Computed values

ordered In0.5Ga0.25Al0.25P in Cm, under biaxial strain of -2% in the (001) plane by GFN1-xTB (tight binding) → volume 23.3 Å³/atom
Pb2AlTaO6 in P4/mmm by rev-vdW-DF2 → density 9.652 g/cm³, mean distance to the nearest neighbour 2.094 Å, lattice constant a 3.967 Å, lattice constant c 7.855 Å, mean distance from the Al site to its 5 nearest neighbours 1.963 Å